Calculations on the (100) face of NdNi2Sb2 (space group Pnma, No. 62) with r2SCAN (remark: on (100), nearest to Ni) yield a r2SCAN dissociative adsorption energy of CH<sub>4</sub> (adjacent fragments) of 1.28 eV.

With r2SCAN, we obtain for the (112) surface of HfPd2Zn (space group I4/mmm) (remark: on (112), nearest to Hf and Zn) a r2SCAN dissociative adsorption energy of CH<sub>4</sub> (adjacent fragments) of -0.15 eV.

With r2SCAN, we obtain for the (001) surface of LuIrGe<sub>2</sub> (space group Immm) (remark: on (001), nearest to Ge and Lu) a r2SCAN dissociative adsorption energy of CH<sub>4</sub> (adjacent fragments) of 0.15 eV.

Calculations on the (001) surface of ThCo<sub>2</sub>Si<sub>2</sub> (space group I4/mmm) with r2SCAN (remark: on the Th side of (001), nearest to Si and Th) yield a r2SCAN dissociative adsorption energy of CH<sub>4</sub> (adjacent fragments) of 0.16 eV.

With r2SCAN, we obtain for the (101) surface of ZrCuSn (space group Pnma) (remark: on (101), nearest to Cu and Zr) a r2SCAN dissociative adsorption energy of CH<sub>4</sub> (adjacent fragments) of -0.60 eV.

Calculations on the (0001) surface of Rh<sub>8</sub>Cu<sub>3</sub>Sn<sub>6</sub> (space group R-3) with r2SCAN (remark: on (0001), nearest to Rh) yield a r2SCAN dissociative adsorption energy of CH<sub>4</sub> (adjacent fragments) of 0.60 eV.

With r2SCAN, we obtain for the (10-11) surface of NiIrGaGe (space group R3) (remark: on the Ni2Ir side of (10−11), nearest to Ir) a r2SCAN dissociative adsorption energy of CH<sub>4</sub> (adjacent fragments) of -0.41 eV.

With r2SCAN, we obtain for the (11-21) surface of ScCuGe (space group P-62m) (remark: on the CuGe side of (11−21), nearest to Cu and Sc) a r2SCAN dissociative adsorption energy of CH<sub>4</sub> (adjacent fragments) of 0.28 eV.